Computed values

## α-Al2O3, nearest-neighbor Mg_Al–Ga_Al pair, charge +2, spin 3/2, about C1 symmetry, nucleus: O with 3 Al at 1.90 to 1.99 Å, 2.69 Å from the atom with the most spin, the lower in isotropic coupling's size of 2 such
DD-PBE0 on HSE06 geometries results
isotropic ¹⁷O hyperfine coupling a: -20.5 MHz
axial ¹⁷O hyperfine coupling b (A∥ = a + 2b): -42.3 MHz
quadrupole coupling eQVzz/h of ¹⁷O: -13.4 MHz
net spin on the atom (in its Voronoi cell): 0.839 electrons

## monoclinic HfO2 (P2_1/c), nearest-neighbor Ta_Hf–La_Hf pair, charge -1, spin 1/2, about C1 symmetry, nucleus: O with 1 Hf at 2.01 Å, 1 Ta at 2.02 Å and 1 La at 2.40 Å, 2.02 Å from the atom with the most spin
r2SCAN on HSE06 geometries results
remark: in a test radical the isotropic part was over 25% off the all-electron value
isotropic ¹⁷O hyperfine coupling a: 0.87 MHz
axial ¹⁷O hyperfine coupling b (A∥ = a + 2b): -3.27 MHz

## zircon-type HfSiO4, nearest-neighbor V_Si–Ti_Hf pair, charge -3, spin 1/2, about Cs symmetry, nucleus: O with 1 Si at 1.62 Å and 2 Hf at 2.26 to 2.27 Å, 2.21 Å from the atom with the most spin
HSE06 results
isotropic ¹⁷O hyperfine coupling a: -83.6 MHz
axial ¹⁷O hyperfine coupling b (A∥ = a + 2b): -14.0 MHz
quadrupole coupling eQVzz/h of ¹⁷O: -3.93 MHz
field-gradient asymmetry η: 0.88
net spin on the atom (in its Voronoi cell): 0.084 electrons
net s spin on the atom (in its PAW sphere): 0.010 electrons

## β-Ga2O3 (C2/m), Ca on Ga's site next to a vacancy of O, charge +3, spin 1, on the Ga site with 4 O at a mean 1.84 Å and the O site with 3 Ga at a mean 1.91 Å, about C1 symmetry, nucleus: O with 3 Ga at 1.84 to 1.98 Å, 2.55 Å from the atom with the most spin
DD-PBE0 on HSE06 geometries results
isotropic ¹⁷O hyperfine coupling a: -14.2 MHz
axial ¹⁷O hyperfine coupling b (A∥ = a + 2b): -9.99 MHz
quadrupole coupling eQVzz/h of ¹⁷O: 3.57 MHz
net spin on the atom (in its Voronoi cell): 0.113 electrons

## monoclinic ZrO2 (P2_1/c), substitutional vanadium impurity at the Zr site, charge -1, spin 1, about C1 symmetry, nucleus: O with 3 Zr at 2.13 to 2.26 Å and 1 V at 2.19 Å, 2.19 Å from the atom with the most spin
r2SCAN on HSE06 geometries results
remark: in a test radical the isotropic part was over 25% off the all-electron value
isotropic ¹⁷O hyperfine coupling a: 0.57 MHz
axial ¹⁷O hyperfine coupling b (A∥ = a + 2b): 1.04 MHz

## cubic Y2O3 (Ia-3), nearest-neighbor Hf_Y–Ca_Y pair, charge +1, spin 1/2, on the Y site with 6 O at a mean 2.28 Å and the Y site with 6 O at a mean 2.28 Å, about C1 symmetry, nucleus: O with 3 Y at 2.24 to 2.29 Å and 1 Ca at 2.35 Å, 2.95 Å from the atom with the most spin
PBEsol on HSE06 geometries results
isotropic ¹⁷O hyperfine coupling a: -1.77 MHz
axial ¹⁷O hyperfine coupling b (A∥ = a + 2b): -7.45 MHz
quadrupole coupling eQVzz/h of ¹⁷O: 0.96 MHz
net spin on the atom (in its Voronoi cell): 0.050 electrons

## quartz (SiO2) (P3_221), nearest-neighbor Sn_Si–Ga_Si pair, charge 0, spin 1/2, about C1 symmetry, nucleus: O with 1 Ga at 1.98 Å and 1 Sn at 2.00 Å, with the most spin
DD-PBE0 on HSE06 geometries results
isotropic ¹⁷O hyperfine coupling a: -56.3 MHz
axial ¹⁷O hyperfine coupling b (A∥ = a + 2b): -138 MHz
quadrupole coupling eQVzz/h of ¹⁷O: -14.6 MHz
net spin on the atom (in its Voronoi cell): 0.962 electrons

## tetragonal SrTiO3 (I4/mcm), Os_Ti defect, charge +1, spin 3/2, about C1 symmetry, nucleus: O with 2 Ti at 1.88 to 2.03 Å and 2 Sr at 2.68 to 2.70 Å, 4.27 Å from the atom with the most spin, mean of 2 alike
HSE06 results
remark: some of the distortion may be the host's own
isotropic ¹⁷O hyperfine coupling a: -0.32 MHz
axial ¹⁷O hyperfine coupling b (A∥ = a + 2b): -0.40 MHz
quadrupole coupling eQVzz/h of ¹⁷O: -1.02 MHz
field-gradient asymmetry η: 0.13
net spin on the atom (in its Voronoi cell): 0.005 electrons
net p spin on the atom (in its PAW sphere): 0.004 electrons

## MgO, nearest-neighbor V_Mg–F_O pair, charge +1, spin 1, about Cs symmetry, nucleus: O with 5 Mg at 2.13 to 2.24 Å, 2.96 Å from the atom with the most spin
r2SCAN on HSE06 geometries results
remark: HSE06, which gave the structure, may spread the hole too far; in a test radical the isotropic part was over 25% off the all-electron value
isotropic ¹⁷O hyperfine coupling a: -35.6 MHz
axial ¹⁷O hyperfine coupling b (A∥ = a + 2b): -41.7 MHz

## HfZrO4 (Pc), nearest-neighbor H_i–Ta_Hf pair, polar orthorhombic phase, Hf and Zr in alternate (001) planes, charge -1, spin 1/2, about C1 symmetry, nucleus: O with 1 Hf at 2.09 Å, 1 H at 2.10 Å, 2 Zr at 2.10 to 2.43 Å and 1 Ta at 2.20 Å, 2.2 Å from the atom with the most spin
HSE06 results
isotropic ¹⁷O hyperfine coupling a: 0.31 MHz
axial ¹⁷O hyperfine coupling b (A∥ = a + 2b): -4.13 MHz
quadrupole coupling eQVzz/h of ¹⁷O: -1.54 MHz
field-gradient asymmetry η: 0.78
net spin on the atom (in its Voronoi cell): 0.038 electrons
net p spin on the atom (in its PAW sphere): 0.007 electrons

## ZnO, nearest-neighbor Al_Zn–Ag_Zn pair, charge +1, spin 1/2, about C1 symmetry, nucleus: O with 3 Zn at 1.95 to 1.97 Å and 1 Ag at 2.10 Å, 2.1 Å from the atom with the most spin
PBEsol on HSE06 geometries results
isotropic ¹⁷O hyperfine coupling a: -10.8 MHz
axial ¹⁷O hyperfine coupling b (A∥ = a + 2b): -20.5 MHz
quadrupole coupling eQVzz/h of ¹⁷O: -1.81 MHz
net spin on the atom (in its Voronoi cell): 0.128 electrons